V4GaGe [P4/mmm] / rSCAN / density of states within about 0.2 eV of the Fermi energy: 0.712 states/eV per atom
GaCuZn$_4$As [P4/mmm] / r2SCAN-L / density of states within about 0.2 eV of the Fermi energy: 0.337 states/eV per atom
MgLuScIn [F-43m] / WC / density of states within about 0.2 eV of the Fermi energy: 0.777 states/eV per atom / mean magnitude of the group velocity on the Fermi surface: 3.007 10⁵ m/s
Sc$_2$C [I4$_1$/amd] / WC / density of states within about 0.2 eV of the Fermi energy: 0.786 states/eV per atom
RuLaAs$_2$ [R$\bar{3}$m] / optB88-vdW / density of states within about 0.2 eV of the Fermi energy: 0.595 states/eV per atom / mean magnitude of the group velocity on the Fermi surface: 4.025 10⁵ m/s
NiRh$_2$CoLa$_2$ [C2/m], uniaxially strained by -0.8% along [010] / r2SCAN+SOC / density of states within about 0.2 eV of the Fermi energy: 0.721 states/eV per atom
Sn$_2$Mg$_2$Sr [I4/mmm] / rev-vdW-DF2 / density of states within about 0.2 eV of the Fermi energy: 0.385 states/eV per atom
Ga$_3$ZnZr$_3$Ge$_2$ [P$\bar{6}$2m] / HSE12 / density of states within about 0.2 eV of the Fermi energy: 0.360 states/eV per atom